When the V_S + 2H defect close to the a-SiO2/1L-MoS2 interface (z = 1.5 Å into the MoS2 monolayer, with z = 0 at interface 1) is calculated with HSE06+D3(BJ) (remark: one site in one model; a broken-symmetry spin state; not checked against measurements), the binding energy (positive if bound) relative to 2 separate atoms of interstitial H 0.4 Å into the monolayer MoS2 (Fermi level at the CBM of monolayer MoS2) is 2.95 eV.